TPSS predicts that Ag$_{4}$SO [P$\bar{4}$3m] (remark: doubtful: it includes the strain energy of another functional's geometry) has an enthalpy of mixing ΔH$_{mix}$ from the Pn$\bar{3}$m end members Ag$_{2}$O and Ag$_{2}$S of -7.863 meV per atom.